Cs4BaNa7 (P-3m1) / MS2 (remark: doubtful: it includes the strain energy of another functional's geometry) / mixing energy relative to CsBa2 and CsNa2 in the P63/mmc structure 23.17 meV atom⁻¹
Cs4Ba5Na3 (Amm2) / MS2 (remark: doubtful: it includes the strain energy of another functional's geometry) / mixing energy relative to CsBa2 and CsNa2 in the P63/mmc structure 30.79 meV atom⁻¹